Computed values

We ran optB88-vdW on Ga5N2P2As in R3m, #160 and found that its N(E) within ~0.2 eV of EF is 0.058 states/eV per atom.
When TiS in P63/mmc is calculated with HSEsol, the N(E) within ~0.2 eV of EF is 0.336 states/eV per atom and the average Fermi velocity is 3.294 10⁵ m/s.
When TaNb3Ni2 in Amm2, #38 ((100) biaxial strain, ε∥ = -2.4%, ε⊥ = 0) is calculated with r²SCAN+SOC, the N(E) within ~0.2 eV of EF is 0.754 states/eV per atom, the strain energy Es is 24.64 meV per atom and the average in-plane stress (tensile positive) is -11.23 GPa.
When CuYSn in P6_3mc, #186 is calculated with LDA, the N(E) within ~0.2 eV of EF is 0.154 states/eV per atom.